r²SCAN run on Ba2Sr5Ca2 [C2/m] finished: minimum Sr–Sr interatomic distance = 4.00 Å, NN Sr–Ca separation = 4.06 Å, minimum Ba–Ba interatomic distance = 4.17 Å